First-principles data

## MoCl5 adsorbed on the fluorinated m-HfO2(-111) surface with a surface F density of 18.3 nm⁻², coverage 0.76 per nm², intact
r2SCAN+rVV10 results
remark: the surface is metastable, as it has a lower form; a bond of the surface opens
shortest bond from adsorbate Cl to surface Hf: 2.61 angstrom
shortest bond from adsorbate Mo to surface F: 2.19 angstrom
largest Mo-Cl bond length change, adsorbed minus free molecule: 0.268 angstrom